- single H2O inserted into amorphous In-Ga-Zn oxide (1:2:1 cation ratio) as an intact molecule or an OH pair, at a site beside a void where it rests at charge 0 as two hydroxyls, with O bonded to In at 2.12 Å, In at 2.13 Å, and O bonded to Ga at 1.92 Å, Ga at 1.99 Å, Fermi level at the conduction band minimum, against water vapour: HSE06 (relaxed in HSE06) (remark: a learned potential made the glass; not checked against measurements, and a related check on crystals missed; without dispersion; one site in one model; includes a lasting rearrangement of the glass) charged-state formation energy (q = 0) -1.24 eV
- 3C-carborundum, point defect Br(C), defect charge of +3: r2SCAN isotropic on-site force constant of Br 15.0 eV/Å²
- gaseous AsH2Cl, name: chloroarsine: ωB97X-D3(BJ) As Hirshfeld charge 0.19 e, per-atom H Hirshfeld charge -0.01 e, Cl Hirshfeld charge -0.17 e
- bare Ru(0001), reaction CoCp(CO)2 → Co(C5H5)(CO)* + CO* (CoCp(CO)2 = dicarbonyl(cyclopentadienyl)cobalt) at a full inhibitor layer of (dimethylamino)trimethylsilane (bound by SiMe3(NMe2) → SiC5H14N* + ½ H2; 1.9 per nm²), less one molecule per cell,, 1.57 nm² cell, gas at 10 Pa: transition-state theory on optB88-vdW//r²SCAN+rVV10 (remark: not checked against measurements; its electronic state is in doubt; with estimated vibrations) log10 of the reverse rate constant in s⁻¹ at 250 °C 10.2
- hydroxylated wurtzite ZnO(0001) with a bridging OH density of 5.6 × 10¹⁴ cm⁻², surface Zn atom (bonded to 3 O; 1.6 Å below the adsorbate-free surface's top heavy atom; one of 2 alike) beside intact adsorbed aniline, surface concentration Γ = 0.92 nm⁻²: HSE06 ΔSCF on r²SCAN+rVV10 geometries (remark: the slab has an unscreened polarization field; the slab's own field lowers the top's lines by roughly 0.2 eV against the substrate's; its calibration, in a metal, may not carry over; a bond of the surface opens) Zn 2p3/2 BE (vs. E_vac of the adsorbate-free surface, one-point calibration to experiment) 1024.86 eV
- gas-phase reaction Co(iPr-amd)2 → CoH(iPr-amd) + CH3CH(CH3)NC(CH3)NC(CH3)CH3, iPr-amd: N,N'-diisopropylacetamidinate: rev-vdW-DF2//PBE0-D3(BJ) (remark: not checked against measurements) 298 K enthalpy of reaction 226.2 kJ mol⁻¹
- freestanding Hf0.5Zr0.5O2 membrane with (011) faces and 8 cation layers, derived from the polar oIII polymorph (Pca2_1), polar axis c, Hf and Zr in alternate planes, at +1.5% biaxial strain, with 1 × (OH⁻ added on the positive face and H⁺ added on the negative face) per 39 Å² cell: PBEsol on r²SCAN+rVV10 geometries (remark: not checked against measurements; sensitive to the arrangement of H) ΔE_vac (P+ surface minus P− surface) 1.29 eV
- β-Si3N4(0001) with 6.0 NH2/nm² and 6.0 NH/nm², band of the bend of NH bonded to two Si (the higher in wavenumber of 2 such; one mode per cell) at the reacting site before the step N-H* + SiMe2(NMe2)2 → N-SiMe(NMe2)2* + CH4, cell area 1.5 nm²: PBEsol (remark: not checked against measurements; rough, from few k-points) IIR per cell (in-plane, x + y) 190 km/mol
- α-cristobalite SiO2(101) surface with 4.9 single silanol groups per nm², N atom (in C10H29N4Ta; bonded to C and Ta) of reacted Ta(NtBu)(NMe2)3 (turned into C10H29N4Ta (with H2 from the slab, on O)), surface concentration Γ = 0.61 nm⁻²: r²SCAN on r²SCAN+rVV10 geometries (remark: other products may be lower) ground-state Bader charge of N -1.22 e, Bader charge on N in the core-hole state, including the charge of the hole -1.09 e, adsorbate Bader electron gain in the core-hole state (overstates charge transfer) 0.14
- Si(100)-(2×1) with each dimer carrying OH on one atom and H on the other, OH always on the same side of the row, reaction O-H* + O-Si(SiCl3)Cl2* → (O)2Si(SiCl3)Cl* + HCl (later ligand exchange; following O-H* + Si2Cl6 → O-Si(SiCl3)Cl2* + HCl; the grafted Si is bonded to one O of the surface; SiCl3 = trichlorosilyl), 1.18 nm² surface cell: transition-state theory on ωB97M-V//r²SCAN+rVV10 with a CCSD(T) cluster correction (remark: r2SCAN+rVV10 missed its lab check on barriers; may be largely strain) log₁₀ of the first-order rate constant for barrier crossing at 100 °C, in s⁻¹ -3.3, log₁₀ of the first-order rate constant for barrier crossing at 200 °C, in s⁻¹ -0.2, log₁₀ of the first-order rate constant for barrier crossing at 300 °C, in s⁻¹ 1.8, log₁₀ of the first-order rate constant for barrier crossing at 400 °C, in s⁻¹ 3.2
- cleavage of the Si–Si bond in the Si cluster model Si(SiH3)2F-SiH3 by HF in water, 3 additional explicit water molecules, 1 M etchant, associative mechanism: PBE0-D3(BJ)/SMD//B3LYP-D4 (remark: this method missed its lab check) ΔGRC relative to isolated reactants (T = 25 °C) 30.7 kJ mol⁻¹, Gibbs free energy of the intermediate (adduct) relative to the separated reactants at 25 °C 41.9 kJ mol⁻¹, product-complex free energy at 25 °C, referenced to the free reactants -43.6 kJ mol⁻¹
- a-InGaZnO (In:Ga:Zn = 5:1:6), O atom (bonded to 2 In, 1 Ga and 1 Zn at 1.94 to 2.22 Å), melt-quench model no. 2, without defects: r2SCAN (remark: such values missed their lab check; a learned potential made the glass) electric quadrupole coupling constant C_Q of the O-17 nucleus -1.28 MHz, EFG asymmetry parameter η 0.72
- rhombohedral dibismuth tritelluride in R-3m, rhombohedral, point defect Cu(i), at the chemical-potential limit giving the lowest formation energy, Δμ(Cu) = 0 eV (elemental reference): r²SCAN+rVV10 with HSE06 band edges + a hydrogenic model with r²SCAN's band mass (remark: a lower state may be missing; not checked against measurements) E_form at the VBM (q = 0) 0.88 eV
- 2-atom W cluster on θ-TaN(0001) terminated by one monolayer of NH in the next N positions, adsorbed without reacting with the surface: r²SCAN+rVV10 (remark: this method missed its lab check; rests on an intact structure that is metastable against reacting with the surface; the slab's magnetism may be an artefact; an idealized termination) energy of the heaped or upright form less the flat-lying form 0.53 eV
- Sb-substituted wurtzite GaN (16.7% cation-site substitution), stress-free, Ga40Sb8N48 SQS supercell, one configuration: r²SCAN+rVV10 (remark: not checked against measurements; the gap is narrow, which makes responses unsure) static dielectric constant perpendicular to c at fixed strain 18.10, static dielectric tensor component ε33 at fixed strain 19.18
- GaF3(01-12) at its fivefold site, reaction Ga(OCH3)* + F* + Si(CH3)3(OCH3)(g) → Ga(OCH3)2* + SiF(CH3)3(g) at a top Ga atom (originally bonded to 5 F), 2.01 nm² cell: RPBE//r²SCAN+rVV10 (remark: not checked against measurements; a state may be metastable) energy of reaction for ligand uptake 0.12 eV
- free-standing (101)-oriented anatase TiO2 film (I41/amd, 5 cation layers thick), bare surfaces: one-shot HSE06 on r²SCAN+rVV10 orbitals and geometries (remark: this method missed its lab check; the k-mesh can miss a band edge) ionization energy from the bulk VBM averaged over both surfaces 8.43 eV
- monoclinic hafnium(IV) oxide in P21/c, monoclinic, point defect S(O), O site with 3 Hf ligands, mean bond length 2.08 Å, net spin moment 0 μB when the charge is +4 and 1 μB when it is +3, metastable geometry at charge +3: DD-r²SCAN + one-dimensional multiphonon theory with HSE06 coupling (remark: it has rearranged away from the named sites; the same atoms are lower as another defect; a lower electronic state was found; one charge is never the lowest (negative U); the host also self-traps holes; the repulsion is overstated; depends on where the coupling is taken; such values missed their lab check badly, and real capture can be far faster) σp(T = 300 K) for direct multiphonon capture of a hole at a defect of charge +3 1.6e-22 cm²
- MoP in P-6m2, free-standing 0.63 nm diameter [10-10] nanowire, 12 atoms per repeat, as Mo6P6, 300 K, current along the wire: PBEsol on rescaled r²SCAN geometries (remark: not checked against measurements; partly reconstructed from the ideal cut) ballistic conductance for a Fermi level shift of -0.2 eV 1.99 G₀, ballistic conductance for a Fermi level shift of -0.1 eV 2.00 G₀, ballistic conductance for a Fermi level shift of +0.1 eV 1.49 G₀, ballistic conductance for a Fermi level shift of +0.2 eV 0.924 G₀
- the aqueous oxidation of the Si-H bond of Si(GeH3)F2-H (a cluster model of SiGe) by HO2⁻, 3 further explicit waters, etchant at 1 mol/L, multistep oxidation: PBE0-D3(BJ)/SMD//B3LYP-D4 (remark: this method missed its lab check; no saddle was found, so a constrained structure stands in for it) first transition-state free energy referenced to the reactants at infinite separation (silicon–oxygen bond formation, 25 °C) 30.5 kJ mol⁻¹
- RhAl in Pm-3m, in shear on (112) along [-1-11], other stresses relaxed: r2SCAN separation of the neighboring rhodium atoms pulled apart most when sheared to 38.5% strain 3.645 angstrom
- gaseous GeBr⁻, triplet, anion of: bromogermylidyne radical: ωB97X-D3(BJ) Ge Hirshfeld charge -0.55 e, Br Hirshfeld charge -0.45 e, unpaired spin population on germanium from Hirshfeld analysis 1.85, unpaired spin population on bromine from Hirshfeld analysis 0.15
- Hacac* → acac* + H* on the Mo(321) surface, Hacac: acetylacetone (enol), acac: acetylacetonate: harmonic transition-state theory on optB88-vdW//rev-vdW-DF2 (remark: the same calculation in rev-vdW-DF2 missed its lab check on barriers) log10(kf/s⁻¹) at 200 °C 8.9, log10(kf/s⁻¹) at 300 °C 9.6, log10(kf/s⁻¹) at 400 °C 10.1, log₁₀(k_−1/s⁻¹), reverse step, per site with θ = 1 for each reacting adsorbate, T = 300 °C -1.9, base-10 logarithm of the reactive sticking coefficient at 300 °C 0.0
- the reaction CH3C* → CH2C* + H* on Rh(211): rev-vdW-DF2 (remark: not checked against measurements) reaction energy relative to isolated adsorbed species, without coadsorbate interactions -0.05 eV
- aluminium nitride (AlN), H(i)-C(N) pair, lowest formation energy configuration for each q: DD-r²SCAN (remark: not checked against measurements) min eig(Pij), elastic dipole tensor, q = +1, EF − E_VBM = 0 (positive for expansion) 3.4 eV, second-largest principal value of the elastic dipole tensor Pij at q = +1 with the Fermi level at the valence band edge (positive sign for expansion) 8.8 eV, largest elastic dipole eigenvalue at charge +1, Fermi energy at the valence-band maximum (positive if the lattice expands) 10.6 eV
- epitaxial Fe strained to the in-plane lattice of Rh(110), 3 ML thick: r²SCAN+rVV10 (remark: the slab's magnetism may be an artefact) work function, φ 4.02 eV, shortest distance between the first layer and substrate Rh atoms 2.54 angstrom, net Bader charge per atom of the first layer 0.36 e, top-layer spin magnetic moment per atom (Hirshfeld, absolute value) 3.20 μB, top-layer d-band centroid relative to the Fermi energy -1.35 eV
- gas-phase dissociation of the loosely bound Ru(CO)4(OH2)⁻ complex into Ru(CO)4⁻ and H2O: ωB97M-V//ωB97X-D3(BJ) (remark: not checked against measurements) dissociation energy (T = 0 K) 0.32 eV
- Al(CH3CH(CH2)CH3)2(Me-AMD) adsorbed on the Al/Ni-terminated NiAl(110) surface, Me-amd: N,N'-dimethylacetamidinate: detailed balance with unit sticking on rev-vdW-DF2 (remark: this method missed its lab check on binding energies) log10 of the rate constant for desorption in s⁻¹ at 200 °C 5.6, log10 of the rate constant for desorption in s⁻¹ at 300 °C 8.3, log10 of the rate constant for desorption in s⁻¹ at 400 °C 10.1
- gas-phase ion-pair formation e⁻ + HfCl2(NMe2)2 → HfCl2(NMe2)⁺ + NMe2⁻ + e⁻: PBE0-D3(BJ)//ωB97X-D3(BJ) (remark: not checked against measurements) 0 K thermochemical threshold energy 10.41 eV
- the gas-phase dissociative electron attachment e⁻ + Mo(MeCp)(NO) → Mo(NO) + MeCp⁻: ωB97M-V//ωB97X-D3(BJ) (remark: not checked against measurements; a ground state's spin is unsure; spin-contaminated) 0 K thermochemical threshold energy 1.99 eV
- bare Pt(111), tetrakis(dimethylamido)molybdenum adsorbed, 1.07 nm² cell: r²SCAN+rVV10 (remark: its electronic state is in doubt) molecular ΔE_ads (negative for binding) -4.33 eV
- a-InGaZnO (In:Ga:Zn = 2:1:1), Ga atom (bonded to 4 O; 3.55 Å from the defect) at an O vacancy holding one H (charge +1; as H on metal; the missing O was bonded to 2 Ga and 1 Zn; nearest metals Ga at 1.8 Å, Zn at 1.9 Å, Ga at 2.6 Å, Ga at 2.7 Å and Ga at 3.7 Å): r2SCAN (remark: not checked against measurements; a learned potential made the glass; without the cell's charged background, about 0.2 eV higher per unit of positive charge; with the core hole its sign may differ) initial-state chemical shift of the Ga 1s binding energy from its mean in the defect-free film -0.04 eV, initial-state Ga 1s core-level shift (CLS) from the same atom's binding energy in the pristine structure -0.02 eV